Computed values

[DFT-r2SCAN] hexagonal Ta₂AlC in P6₃/mmc, Be diffusing by the vacancy mechanism, on Al's site, paired with a vacancy of Al: magnetic moment of the beryllium atom in the minimum-energy configuration = 0 μB, ΔV_rel (ground state) = -4.2 Å³, closest Be-Ta contact in the lowest-energy structure = 2.81 angstrom, closest Be-Al contact in the lowest-energy structure = 3.04 angstrom
[r2SCAN+rVV10] shorted capacitor of wurtzite Al0.67Sc0.33N (0001) on Ti-ended TiN(111) and under W(110), 8 cation planes thick, ordered alloy with zigzag chains of the rarer cation, rock-salt TiN and bcc W strained to fit the film, abrupt single-domain model (remark: not checked against measurements): lower principal strain of the bottom electrode to fit the film (positive if tensile) = -5.6 %, higher principal strain of the bottom electrode to fit the film (positive if tensile) = -5.1 %, lower principal strain of the top electrode to fit the film (positive if tensile) = -4.7 %, higher principal strain of the top electrode to fit the film (positive if tensile) = 3.2 %
[r2SCAN ΔSCF] amorphous In-Ga-Zn-O (In:Ga:Zn = 2:1:2), O atom (neighbours Zn at 2.01 Å (which has 5 O), In at 2.20 Å (6 O), In at 2.21 Å (6 O), In at 2.22 Å (4 O); 2.66 Å from the defect) at an O vacancy holding two H (charge 0; as two H on metals; the missing O was bonded to 3 In and 1 Zn; nearest metals In at 2.0 Å, Zn at 2.1 Å, In at 2.2 Å, In at 2.3 Å and Zn at 3.6 Å) (remark: not checked against measurements; a learned potential made the glass): E_B(O 1s) − ⟨E_B(O 1s, defect-free film)⟩ = -0.42 eV
[rev-vdW-DF2] Mo(111) surface step *Mo(acac)2 → *Mo(CH₃C(O)CHC(CH₂)O)(acac) + *H, acac: acetylacetonate (remark: this method puts whole depositions too far uphill): ΔE of reaction with adsorbates at infinite separation = -0.32 eV
[r2SCAN+rVV10] HfSiO₄ (amorphous), reaction Si-O + HCl → Si-Cl + H-O of one molecule with one Si-O bond, at one 1.6 Å bond picked for a low product, with the attacked Si bonded to 4 O, and the leaving O to 2 Si at an angle of 130° to the bond, before the molecule comes (remark: a learned potential made the glass): Bader atomic charge Q of the attacked silicon centre = 3.25 e, Bader charge of the leaving oxygen = -1.63 e
[RPBE//rev-vdW-DF2] the reaction SiCl4* → SiCl3* + Cl* on Si-terminated CoSi2(111) precovered with 3.4 (EtCp) per nm², 1.49 nm² cell (remark: the layer has a lower arrangement that the search missed; the barrier may be too low, as DFT didn't follow the whole path; the reactant is unbound in this method, so this means little): energy barrier for the surface reaction from the adsorbed initial state = 2.52 eV
[CCSD(T) with measured sublimation enthalpies and rev-vdW-DF2's formation energy of the solid] the reaction 1/2 [ScCl3]2(g) + 5/2 SiH3CH3(g) → ScSi(s) + 3/2 SiCl2(g) + 5/2 H2(g) + 5/2 CH4(g): reaction enthalpy ΔH at T = 298 K = 2.87 eV
[DFT-r2SCAN] hexagonal Ti₂AlN in P6₃/mmc, Au diffusing by the vacancy mechanism, on Al's site, paired with a vacancy of Al (remark: this method missed its lab check): diffusion activation energy at constant vacancy concentration = 0.74 eV
[r2SCAN+rVV10//rev-vdW-DF2] reaction Rh(CH2CHCH2)(CO)2* → Rh(CO)2* + CH2CHCH2* on Si-terminated MnP-type RhSi(011) (axes b < a < c) precovered with 12.6 H per nm², 1.58 nm² cell (remark: the same calculation in rev-vdW-DF2 missed its lab check on clean surfaces' barriers; the surface itself rearranges; the layer rearranges into a higher form than its reference, and a lower one may exist; only an estimate, as no saddle converged): E_a,app (from the gas-phase reactant) = -1.24 eV, transition-state energy relative to that on the clean surface, both referenced to the gas phase = 1.75 eV
[DFT-r2SCAN] amorphous gallium zinc oxide with an atomic Ga:Zn ratio of 5:1, O atom (bonded to 2 Ga and 1 Zn; 3.47 Å from the defect) at an O vacancy holding two H (charge 0; as two H on metals; the missing O was bonded to 2 Ga and 1 Zn; nearest metals Ga at 1.7 Å, Ga at 1.9 Å, Zn at 2.0 Å, Ga at 3.0 Å and Ga at 3.2 Å) (remark: not checked against measurements; a learned potential made the glass; with the core hole its sign may differ): initial-state O 1s core-level shift (CLS) from the mean O binding energy in the defect-free film = -0.29 eV, initial-state oxygen 1s core-electron binding energy minus that of the same atom without the defect = -0.20 eV
[DFT-HSE06] stibnite antimony trisulfide, C-on-S substitution (C_S), on the 4c site with 3 Sb neighbours at a mean 2.72 Å: nearest-neighbour C–Sb distance, charge state -2 = 2.17 angstrom, magnitude of the C displacement from its lattice site for defect charge -2 = 0.41 angstrom
[rev-vdW-DF2] Al(111) (clean surface), ordered monolayer of the phosphonic acid C8H19O3P (R-PO(OH)2 → RPO3H* + ½ H2, R = octyl) (remark: this kind of calculation missed its lab check): packing density with the lowest energy per molecule among 3.63, 4.15 and 4.84 = 3.63 molecules/nm²
[DFT-HSE06] wurtzite aluminum nitride, Zr-on-Al substitution (Zr_Al), charge -1, spin 1, about C3v symmetry, nucleus: Zr with 5 N at 2.14 to 2.66 Å, part of the defect and with the most spin (remark: not checked against measurements): ⁹¹Zr nuclear quadrupole coupling constant (NQCC) = -17.6 MHz, EFG asymmetry parameter η = 0.00
[PBEsol + harmonic transition-state theory on rescaled r2SCAN geometries and vibrations] trigonal Ta₂C (tantalum hemicarbide) in P-3m1, interstitial B diffusion, in the fastest direction, within the (001) plane (remark: not checked against measurements; one saddle of the network is mostly a move of host atoms, with an assumed prefactor; a lower path may have been missed): common logarithm of the diffusion constant in m² s⁻¹ at 100 °C = -58.2, common logarithm of the diffusion constant in m² s⁻¹ at 400 °C = -34.8, common logarithm of the diffusion constant in m² s⁻¹ at 800 °C = -24.0, activation energy for diffusion from the Arrhenius slope at 400 °C = 3.88 eV, common logarithm of the diffusion frequency factor D₀ in m²/s at 400 °C = -5.7
[DFT-HSE06] 4H-silicon carbide, N-on-C substitution paired with a Cl-on-C substitution (N_C–Cl_C), 4H polytype, charge +1, spin 1/2, on the hexagonal site of C and the hexagonal site of C, about C1 symmetry, nucleus: Cl with 3 Si at 2.21 to 2.43 Å, part of the defect, 2.43 Å from the atom with the most spin: ³⁵Cl quadrupole coupling constant = 22.0 MHz, EFG asymmetry parameter η = 0.75, net spin within the atom's Voronoi cell = 0.020 electrons, s-projected spin magnetization within the atom's PAW sphere = 0.005 electrons, net p-electron spin within the atom's projector augmented-wave sphere = 0.006 electrons, d contribution to the site's PAW-sphere spin magnetisation = 0.003 electrons
[RPBE//rev-vdW-DF2] the reaction RuCp2* → Ru(cyclo[CCHCHCHCH])(Cp)* + H* on Ru(10-15) precovered with 8.9 O per nm², 1.69 nm² cell (remark: the layer rearranges into a higher form than its reference, and a lower one may exist; an adsorbate's ring lies on the surface, and has nearly left its metal; the layer has a lower arrangement that the search missed; the search may have missed a lower arrangement of the layer; the reactant is unbound in this method, so this means little): energy barrier for the surface reaction from the adsorbed initial state = 0.90 eV
[HSE06 on r2SCAN geometries] amorphous In-Ga-Zn-O (In:Ga:Zn = 4:1:1), O atom (bonded to 4 In; to 3 In without the defect; 3.73 Å from the defect) at interstitial H (charge -1; as a hydroxyl; nearest metals In at 2.6 Å, In at 2.6 Å, In at 2.7 Å, Ga at 3.1 Å and In at 3.1 Å) (remark: such values missed their lab check; a learned potential made the glass; metals trap two of the electrons, and in HSE06 such forms are almost never as stable as charge +1; includes a lasting rearrangement of the glass): ¹⁷O quadrupole coupling C_Q (eQV_zz/h) = 2.88 MHz
[r2SCAN+rVV10] a shorted capacitor of tetragonal (P4mm) KNbO3 (001) between Fe(001) electrodes, 17 cation planes thick, ending in KO, bcc Fe strained to fit the film, abrupt single-domain model, at the interface that the polarization points toward (remark: not checked against measurements): interlayer spacing between the last cation layer of the film and the first electrode layer = 2.44 angstrom, first-layer buckling of the electrode = 0.49 angstrom, Bader charge per unit area of the electrode half nearer the interface = 1.66 e/nm², mean magnetic moment in the electrode's first plane = 3.05 μB, mean Bader charge q_Bader of the film's outermost O = -1.23 e, height of the film's outermost O atom relative to its last cation plane = 0.22 angstrom
[PBEsol on rescaled r2SCAN geometries] Ti2AlC in P63/mmc, P trapped at a vacancy of C, P next to 6 Ti, including the vacancy's formation, P taken from P2 gas, removed C referred to the pure element (remark: not checked against measurements): dissolution energy neglecting zero-point vibrations = -0.18 eV, zero-point-corrected dissolution energy (zero-point term from r²SCAN) = -0.12 eV
[r2SCAN+rVV10] polar orthorhombic (Pca21) ZrO₂ with Sn on 6.25% of the cation sites, (111) film at +2% biaxial strain, one quasi-random Zr30Sn2O64 cell, lowest unconstrained path found for polarization reversal in 32 formula units (remark: not checked against measurements; the saddle is unconfirmed): polarization reversal barrier = 18.9 meV per formula unit
[PBEsol + non-self-consistent spin-orbit coupling on rescaled r2SCAN geometries] tetragonal Al₃Zr (zirconium trialuminide) in I4/mmm, unsupported (101) film with a thickness of 0.83 nm, made, D023 structure, 17 atomic layers, both faces Al-terminated and cut 0.49 Å above the next Al layer, 300 K, current along [010] (remark: not checked against measurements): ballistic conductance per unit width G/W = 4.12 G₀/nm, area-specific ballistic conductance G_bal/A = 0.387 ×10¹⁵ S/m², specific ballistic conductance (G/A) divided by its bulk value = 0.876, conductivity ratio σ/σ_bulk assuming equal, constant relaxation times = 0.399
[PBE0-D3(BJ)//ωB97X-D3(BJ)] gas-phase insertion SiH(N(CH3)2)3 + SiCl2 → CH3N(CH3)Si(N(CH3)2)(SiHCl2)N(CH3)CH3: reaction enthalpy ΔH_r (298 K) = -161.5 kJ/mol
[r2SCAN+rVV10//rev-vdW-DF2] CH₂CCH* + O* → CHCCH* + OH* step on the (100) surface of Rh (remark: not checked against measurements): ΔE of reaction with adsorbates at infinite separation = 0.16 eV
[DFT-PBEsol] cubic Co (cobalt) in Fm-3m, substitutional Zr impurity (Zr_Co) (remark: the same calculation in RPBE missed its lab check): elastic dipole P, with P_ij = P δ_ij (positive for expansion of the host) = 13.0 eV